Simulation summary

At the transition-state theory on HSE06-D3(BJ)//r2SCAN+rVV10 level, the etch step (*Si)(*SiH)SiCl2 + HCl(g) → (*Si)SiCl3 + *SiH2 (HCl breaking the Si-Si chain bond; once the site has reacted with 1 HCl) on hydrogen-terminated silicon (110) with one Si-H bond per top-layer atom (1.25 nm² cell) (remark: r2SCAN+rVV10 missed its lab check on barriers) shows a log10 reaction rate (s⁻¹ per free site, from gas, 1 Torr, 25 °C) of -23.0, a log10 reaction rate (s⁻¹ per free site, from gas, 1 Torr, 250 °C) of -12.0, a log10 reaction rate (s⁻¹ per free site, from gas, 1 Torr, 600 °C) of -6.0, a log base 10 of the per-second reaction rate constant of the adsorbed species at 25 °C of -17.2 and a log base 10 of the per-second reaction rate constant of the adsorbed species at 250 °C of -4.9.